Simulation summary

[r2SCAN ΔSCF on r2SCAN+rVV10 geometries] H:Si₀.₅Ge₀.₅(100)-(2×1) with both atoms of every dimer singly H-terminated, C atom (in C2H2F3O2; bonded to H, 2 O and C) of reacted CF3COOH (turned into C2H2F3O2 (with H from the slab, on Si)), coverage 0.82 per nm² (remark: one random arrangement of the alloy; other products may be lower): C 1s core-level binding energy (CLBE, from the surface's pre-adsorption vacuum level, aligned to one measured peak) = 293.22 eV
[transition-state theory on r2SCAN+rVV10] NH₂/OH/NH-terminated amorphous Si₂N₂O (1.7, 3.4 and 3.4 groups/nm², respectively), reaction O-H* + BCl3 → O-BCl2* + HCl, 1.18 nm² cell, gas at 10 Pa (remark: this method missed its lab check on sticking probabilities; a lower path may exist; a proton moves first, over the path's highest saddle; includes a surface proton's move; its edge-sharing tetrahedra may be unusually reactive; one patch of a glass that a learned potential made; the adsorbed by-product has given its proton to another atom; the slab has a lower form): log10 of net reaction events per site per second at 150 °C, disregarding competing reactions = 4.4, log10 of net reaction events per site per second at 250 °C, disregarding competing reactions = 4.3, log10 of net reaction events per site per second at 350 °C, disregarding competing reactions = 4.3, log10 of net reaction events per site per second at 450 °C, disregarding competing reactions = 4.2
[a collision-limit estimate on ωB97M(2)//PBE0-D3(BJ) with Lindemann falloff] the gas-phase reaction CH3I → CH3 + I (remark: not checked against measurements): log10 of the upper-bound first-order rate constant (s⁻¹) at 300 °C under 100 Pa of N₂ = -9.5
[r²SCAN] 3C-SiC in F-43m, Hf on Si's site: Bader charge on Hf for defect charge state q = 0 = 2.07 e
[binary-encounter-Bethe (BEB) theory on Hartree-Fock orbitals with an ωB97M-V threshold] gaseous InCl3(NH3), name: amminetrichloroindium (remark: not checked against measurements): peak electron-impact total ionization cross section (TICS) = 15.9 Å², position of the maximum in the electron ionisation cross-section = 74 eV
[HSE06 on r2SCAN geometries] amorphous InGaZnO_x (In/Ga/Zn molar ratio 1/1/4), O atom (bonded to 1 In and 3 Zn at 1.94 to 2.18 Å), defect-free, quenched sample 3 (remark: such values missed their lab check; a learned potential made the glass): ¹⁷O quadrupole coupling C_Q (eQV_zz/h) = 2.38 MHz
[CCSD(T)//ωB97X-D3(BJ)] dissociative electron capture by gaseous WF₃Cl₃ to give WF₃Cl₂ + Cl⁻ (remark: not checked against measurements; some of this molecule's thresholds have a large triples correction): thermochemical reaction threshold ΔE(0 K) = -0.94 eV
[HISS] interstitial F in amorphous Ga-Zn oxide (Ga:Zn = 1:2), at a site where it rests at charge -1 as a fluoride ion, with F bonded to Ga at 1.95 Å, Zn at 2.32 Å, Zn at 2.35 Å, Fermi level at the conduction band minimum, against ½F2 (remark: a learned potential made the glass; not checked against measurements; one site in one model): charged-state formation energy (q = -1) = -3.61 eV
[transition-state theory on optB88-vdW//r2SCAN+rVV10] bare W(110), reaction MoCl5 → MoCl4* + Cl*, 1.13 nm² cell, gas at 10 Pa (remark: r2SCAN+rVV10 missed its lab check on sticking probabilities; a lower, reacted state exists; the product can fall back, so it assumes a further step that takes 1 s): log10 of net reaction events per site per second at 150 °C, disregarding competing reactions = 1.1, log10 of net reaction events per site per second at 250 °C, disregarding competing reactions = 1.0, log10 of net reaction events per site per second at 350 °C, disregarding competing reactions = 0.8, log10 of net reaction events per site per second at 450 °C, disregarding competing reactions = 0.8
[rev-vdW-DF2] Zn(acac) adsorbed on Ni(111), acac: acetylacetonate (remark: this method missed its lab check): formation energy w.r.t. Zn(s) + CH₄(g) + H₂O(g) + H₂(g) = 3.77 eV
[r2SCAN+rVV10] polar orthorhombic (Pca21) HfO2 with Y on 6.25% of the cation sites, compensating vacancies on 1.56% of the O sites and uncompensated vacancies on 1.56% of the O sites, stress-free, one quasi-random Hf30Y2O62 cell: average Bader charge per Y atom = 2.23 e, average Bader charge per Hf atom = 2.69 e, average Bader charge per O atom = -1.37 e
[HSE06 ΔSCF on r2SCAN+rVV10 geometries] bare Si(100), with buckled dimers (p(2×2)), C atom (bonded to H, 2 C and Zr; one of 5 alike) of intact adsorbed ZrCp(NMe2)3, coverage 0.85 per nm² (remark: not checked against measurements; partly dissociated, with a bond stretched by over 18%; less sure, as electrons probably drifted into a level that the hole pulls down): core-level C 1s binding-energy shift (relative to C bonded to H, 2 C and Zr in gaseous ZrCp(NMe2)3) = 0.48 eV
[B2GP-PLYP-D3(BJ)//ωB97X-D3(BJ)] gas-phase dissociation SiMeCl2 → SiMeCl + Cl (remark: not checked against measurements): BDE at 0 K = 3.37 eV
[r²SCAN] wurtzite Ga₀.₇₅Sc₀.₂₅N with 8.33% Gd on the cation sublattice, stress-free, one quasi-random Ga32Sc12Gd4N48 cell, single domain (remark: not checked against measurements): stiffness tensor element c11 = 265 GPa, stiffness tensor element c12 = 137 GPa, stiffness tensor element c13 = 116 GPa, stiffness tensor element c33 = 228 GPa, stiffness tensor element c44 = 73 GPa
[r²SCAN] P at the Cu/β-Si₃N₄ coincidence phase boundary, (111) plane of Cu against (0001) plane of β-Si₃N₄, one solute atom per 0.50 nm², matched at 9:1 surface cells, rotated by 0°, Si3N4 strained by -0.3% and -0.3% (remark: not checked against measurements; an idealized interface, with no sites tried inside the Si3N4; may not be fully relaxed; the conductor would break within itself first; the fracture surfaces are metastable; includes a transfer of charge that parted faces wouldn't have): fracture-surface segregation energy of a solute from a substitutional site in bulk Cu to the Si₃N₄ fracture surface, negative if bound = -0.36 eV
[HSE06 ΔSCF on r2SCAN+rVV10 geometries] hydroxylated (1̄11) surface of monoclinic HfO₂ with 2.3 terminal and 2.3 bridging OH groups per nm², surface O atom (bonded to 2 Hf, and to Hf of the adsorbate; 0.6 Å below the adsorbate-free surface's top heavy atom) beside the adsorbed product of the step O-H* + (O)2Hf(NMe2)2* → (O)3Hf(NMe2)* + HNMe2 (earlier: Hf(NMe2)4 binds at O-H and loses NMe2 as HNMe2, then the grafted group loses NMe2 as HNMe2 to another O-H), coverage 0.76 per nm² (remark: its lab check passed, but had no case like this; the product may have lower forms): O 1s core-level binding energy (CLBE, from the surface's pre-adsorption vacuum level, aligned to one measured peak) = 535.19 eV, XPS chemical shift of O 1s from the substrate component = -0.01 eV
[r²SCAN] zinc-blende AlP in F-43m, Ni on Al's site: number of unpaired electrons in the 0 charge state = 3, number of unpaired electrons in the -1 charge state = 2, on-site magnetic moment of Ni in the 0 charge state, integrated over the PAW sphere = 1.34 Bohr magnetons, on-site magnetic moment of Ni in the -1 charge state, integrated over the PAW sphere = 1.20 Bohr magnetons
[ωB97M-V//r2SCAN+rVV10] amorphous SiO₂ surface with an OH density of 4.1 nm⁻², reaction [C11H19O2]* + HfCl4 → Cl* + [C11H19O2]HfCl3 at a full inhibitor layer of 2,2,6,6-tetramethyl-3,5-heptanedione (enol) (bound by Hthd + OH* → C11H19O2* + H2O; 1.4 per nm²), 1.45 nm² cell (remark: not checked against measurements; one patch of a glass that a learned potential made; the reference layer relaxed to a lower form; the slab has a lower form): ΔE_r for forming the adsorbed products from the non-interacting reactants = -0.41 eV, net reaction energy with reactants and products at infinite separation = 0.03 eV
[ωB97M-V//ωB97X-D3(BJ)] gaseous RuBr2(CO)4, name: dibromotetracarbonylruthenium: Ru(4d) character of the attached electron's orbital after anion fragmentation = 45 %, C(2p) character of the attached electron's orbital after anion fragmentation = 15 %, C(2s) character of the attached electron's orbital after anion fragmentation = 14 %, Br(4p) character of the attached electron's orbital after anion fragmentation = 12 %, O(2p) character of the attached electron's orbital after anion fragmentation = 7 %, excess-electron orbital weight outside the occupied shells of the isolated atoms (dissociated anion) = 6 %
[r2SCAN-D4//ωB97X-D3(BJ)] dissociative ionization of gas-phase RhF₂Cl by electron impact to give RhF₂⁺ + Cl + 2e⁻ (remark: not checked against measurements): thermochemical reaction threshold ΔE(0 K) = 13.06 eV
[ωB97M-V//PBE0-D3(BJ)] gas-phase reaction VBr4 → VBr3 + Br (remark: unsure, as CCSD(T) disagrees; the program warned about an electronic state): bond-breaking enthalpy at 298 K = 201.5 kJ/mol, reaction Gibbs energy, Δ_rG, at T = 298 K and p = 1 bar = 158 kJ/mol, reaction Gibbs energy, Δ_rG, at T = 500 K and p = 1 bar = 128 kJ/mol, reaction Gibbs energy, Δ_rG, at T = 700 K and p = 1 bar = 97 kJ/mol
[LAK ΔSCF on r2SCAN geometries] metal-insulator-metal stack (amorphous HfO₂, TiN(001) electrodes), N atom (bonded to 5 Ti at 2.12 to 2.23 Å and 1 Hf at 2.16 Å; 2.9 Å from the defect's centre; in the electrode's outer plane) at an N vacancy (in the electrode's outer plane) in a stack (remark: atoms' shifts narrowly missed their lab check; one small model of the interface; the stack has a lower, rebuilt form): N 1s BE (vs. E_F, calibrated to one measured line) = 397.39 eV, N 1s core-level shift (CLS) referenced to the mean binding energy within the electrode in the absence of the defect = 0.33 eV
[r2SCAN+rVV10] one Pd atom on free-standing monolayer 1H-MoS2 with Nb in place of one Mo, where it lands: q_Bader(Pd) = 0.24 e, Hirshfeld spin moment of Pd = 0.21 Bohr magnetons, total spin magnetic moment = 1 Bohr magnetons, shortest Pd–S distance d_min = 2.35 Å, shortest Pd–Nb distance d_min = 2.82 Å
[r²SCAN] InGaZnO4 in P2/m, interstitial O, Ga and Zn ordered in rows, charge 0, C1 but nearly Cs symmetry, local vibrational mode: the only one, mainly a stretch of O-O (remark: its lab check passed, but had no case like this): harmonic ¹⁶O → ¹⁸O isotope shift for the defect O atom = -25.5 cm-1, change in harmonic vibrational wavenumber when one ¹⁶O located 1.45 Å from the defect's oxygen is replaced by ¹⁸O = -29.9 cm-1
[ωB97M-V//ωB97X-D3(BJ)] the gas-phase ion-pair formation e⁻ + TeO2Br → TeO2⁺ + Br⁻ + e⁻ (remark: not checked against measurements): thermochemical reaction threshold ΔE(0 K) = 8.15 eV
[optB88-vdW//rev-vdW-DF2] Ir(CH3NC(CH2)NCH3)(CO)2 adsorbed on Si-terminated IrSi(011) (axes b < a < c) (remark: the same calculation in rev-vdW-DF2 missed its lab check): E_f [Ir(s)/CH₄(g)/NH₃(g)/H₂O(g)/H₂(g) references] = 5.80 eV
[PBEsol on rescaled r2SCAN geometries] RuSi in Pm-3m, free-standing 1.02 nm thick (100) film, 7 atomic layers, both faces Si-terminated (remark: not checked against measurements): excess energy with respect to bulk at 0 K with diamond-cubic silicon as the reference for surplus atoms = 0.333 eV/atom, surface energy per nominal area at 0 K (excess atoms referenced to diamond-cubic Si) = 2.21 J m⁻²
[LAK] W₂B in I4/mcm, #140, r2SCAN structure (remark: the lattice has imaginary phonons at 295 K in one or more functionals): ballistic conductance per unit area across the (001) plane = 0.916 ×10¹⁵ S/m², ballistic conductance per unit area across the (100) plane = 0.797 ×10¹⁵ S/m², ballistic conductance per unit area across the (110) plane = 0.852 ×10¹⁵ S/m², ballistic conductance per unit area across the (101) plane = 0.880 ×10¹⁵ S/m², ballistic conductance per unit area across the (111) plane = 0.870 ×10¹⁵ S/m²
[HSE06 on r2SCAN geometries (VASP)] Ge in Fd3̄m, #227, interstitial potassium at an extrinsic stacking fault (ESF) on the (111) plane, charge +1 (remark: not checked against measurements): ΔE_seg (most stable site in or adjacent to the fault, < 0 if bound) = -1.267 eV
[HSE] single F-for-O substitution in an amorphous oxide with cation composition In:Ga:Zn = 2:1:1, at an O site originally bonded to Ga at 1.86 Å, Ga at 1.88 Å, Zn at 2.10 Å, In at 2.14 Å, Fermi level at the conduction band minimum, against ½F2 and ½O2 (remark: a learned potential made the glass; not checked against measurements; one site in one model): charged-state formation energy (q = +1) = -0.08 eV
[B3LYP-D4/C-PCM] fourth transition state in the aqueous cleavage of the Si-Si bond of SiH3-SiH3 (a cluster model of silicon) by F⁻, 3 further explicit waters, etchant at 1 mol/L, associative path; at this point: H transfer: Si–Si distance to the leaving group = 4.245 Å, magnitude of the imaginary vibrational frequency = 1104 cm-1
[ωB97M-V//ωB97X-D3(BJ)] gaseous BeBr, name: beryllium monobromide: E(cation//cation) − E(cation//neutral) = -0.11 eV, E(anion//anion) − E(anion//neutral) = -0.11 eV